DFT results

Compound	System	Functional	Remark	Energy of the activated complex relative to the reactant in the gas phase [eV]
elementary step H2O* → OH* + H* on Cl-covered Mo(321) with 7.2 preadsorbed Cl atoms per nm²	1.11 nm² surface supercell	rev-vdW-DF2	this method missed its lab check on clean surfaces' barriers; any barrier to entering the layer is left out	-0.40